| Crystal | Case | Theory | Remark | Result |
|---|---|---|---|---|
| thermal ALD of WSi2 on Si-terminated tetragonal WSi2(112) from WOF4, then SiCl4, then H2 | doses: 10 Pa for 2 s then 100 Pa for 10 s then 100 Pa for 10 s, with 5 s purges | a mean-field microkinetic model on optB88-vdW//rev-vdW-DF2 (worse than guessing on published processes) | this model missed its lab check; some by-products' volatility is assumed; saturation is unsure, as dense layers rebuild the surface; no growth of WSi2, with solid SiO2 favoured; that may be false, as this functional puts deposition too far uphill; not yet steady | net Si growth per cycle (200 °C) 0.00 atoms/nm²; net W growth per cycle (200 °C) 0.0060 atoms/nm² |
| thermal ALD of TiSi2 on Si-terminated C54-TiSi2(111) from Ti(N(CH3)2)4, then SiHCl3, then H2 | doses: 10 Pa for 2 s then 100 Pa for 10 s then 100 Pa for 10 s, with 5 s purges | a mean-field microkinetic model on optB88-vdW//rev-vdW-DF2 (worse than guessing on published processes) | this model missed its lab check; growth from the precursor alone may be false; the model has no sink for the precursor's carbon, so any that stays limits growth; saturation is unsure, as dense layers rebuild the surface; etching, with solid C favoured; that may be false, as this functional puts deposition too far uphill; the amount may depend on the film's assumed reach; the precursor alone deposits more if its residues can form a compound | net Si growth per cycle (300 °C) -10 atoms/nm²; net Ti growth per cycle (300 °C) -5.0 atoms/nm²; net Si growth per cycle (400 °C) -10 atoms/nm²; net Ti growth per cycle (400 °C) -5.0 atoms/nm² |